Simulation summary

1. U3Si2B2 in I4/mmm, no. 139: HLE17 magnetization M 1.14 Bohr magnetons per atom
2. L12 PtNi3, AFM, alternating (111) planes: DFT-PBEsol magnetization M 0.00 Bohr magnetons per atom [measured: PtNi3 (Cu3Au type, Pm-3m): saturation moment per atom = 0.415 μB (0 K, ordered state)]
3. PbIrF6 in R-3, no. 148: DFT (LDA) magnetization M 0.12 Bohr magnetons per atom
4. La2Rh4FeSb3 in P-4m2, no. 115, constrained to the La2Rh4FeAs3 lattice: revTPSS magnetization M 0.31 Bohr magnetons per atom
5. Mn2Al3Ga3 in C222, no. 21, biaxially strained by +1.2% in the (001) plane: DFT-r2SCAN magnetization M 0.55 Bohr magnetons per atom
6. In4Co in Ibam, no. 72, constrained to the Mg4Co lattice: DFT-PBEsol (remark: doubtful) magnetization M 0.07 Bohr magnetons per atom
7. FeAg3F7 in Cmmm, no. 65, [100]–[001] shear strain: +1.8%: DFT-r2SCAN magnetization M 0.36 Bohr magnetons per atom
8. OsCuC5N6O in I4mm, no. 107: PBEsol+SOC magnetization M 0.07 Bohr magnetons per atom
9. Rh2MnIn in P4/mmm, no. 123: r2SCAN+SOC magnetization M 1.16 Bohr magnetons per atom
10. CoPtNi2Al4 in P4mm, no. 99: DFT (LDA) magnetization M 0.00 Bohr magnetons per atom
11. Co3PtCu2 in Amm2, no. 38: DFT (LDA) magnetization M 0.87 Bohr magnetons per atom
12. FrCrF6 in R-3m, spins alternating (10-10) planes: DFT-HSE06 magnetization M 0.00 Bohr magnetons per atom
13. CrV2MoO6 in R3, no. 146, biaxially strained by -2.4% in the (0001) plane: MS0 (remark: doubtful) magnetization M 0.01 Bohr magnetons per atom
14. RuTi2O6 in P312, +1.5% biaxial strain in the (0001) plane: TPSS magnetization M 0.22 Bohr magnetons per atom
15. strontium iron niobate (Sr2FeNbO6) in C2/m, no. 12, -1.2% uniaxial strain parallel to [010]: r2SCAN+rVV10 (remark: not the ground state) magnetization M 0.50 Bohr magnetons per atom
16. HfMnPtRh in F-43m, no. 216: PBEsol+SOC magnetization M 1.11 Bohr magnetons per atom
17. Mn2Cl2BrI in Cm, no. 8, spiral order, spins rotating in 120° steps: DFT-PBEsol magnetization M 0.00 Bohr magnetons per atom
18. CoNi2Pd in P4/mmm, no. 123, biaxially strained by -2% in the (001) plane: DFT-PBEsol magnetization M 0.80 Bohr magnetons per atom
19. Mn3Al2Ge in Cmmm, no. 65: LDA (VWN) magnetization M 1.05 Bohr magnetons per atom
20. UNi2P2 in I4/mmm, no. 139: HISS magnetization M 0.48 Bohr magnetons per atom
21. Ag4Fe2Sn2Se7S in Pm, no. 6: r2SCAN+rVV10 magnetization M 0.00 Bohr magnetons per atom
22. WV3O8 in Cmmm, -2% biaxial strain in the (001) plane: DFT-PBEsol magnetization M 0.40 Bohr magnetons per atom
23. alpha-Sr2VO4, biaxially strained by -1% in the (100) plane: DFT-r2SCAN magnetization M 0.14 Bohr magnetons per atom
24. MnCdS2 in P-4m2, no. 115: LDA (VWN) (remark: not the ground state) magnetization M 1.25 Bohr magnetons per atom
25. MoCrIr6 in P4/mmm, no. 123, -4.5% uniaxial strain parallel to [100]: DFT-r2SCAN magnetization M 0.27 Bohr magnetons per atom
26. PbCrF6 in R-3m, no. 166: LDA+U magnetization M 0.25 Bohr magnetons per atom
27. Cu2Co3 in Fmmm, no. 69, external pressure of 5 GPa: WC magnetization M 0.98 Bohr magnetons per atom
28. Cu2MnSiS3Se in Cm, no. 8: PBEsol0 magnetization M 0.62 Bohr magnetons per atom
29. Fe6BGe2 in P-62m, no. 189: DFT-PBEsol magnetization M 1.39 Bohr magnetons per atom
30. PtNi6Au in P4/mmm, -0.75% biaxial strain in the (001) plane: DFT-r2SCAN magnetization M 0.60 Bohr magnetons per atom
31. RbCoBiCl6 in P312, spins alternating (0001) planes: DFT-r2SCAN magnetization M 0.00 Bohr magnetons per atom
32. Cd2CrAl3O8 in R-3m, no. 166, [11-20]–[0001] shear strain: +1.12%: DFT-PBEsol magnetization M 0.21 Bohr magnetons per atom